Task: estimate the r²SCAN+rVV10 result for thiophene adsorbed on Si(111), with one H on each top Si atom (coverage 0.87 per nm², intact).
Answer: minimum non-bonding separation of adsorbate S from surface H 2.90 angstrom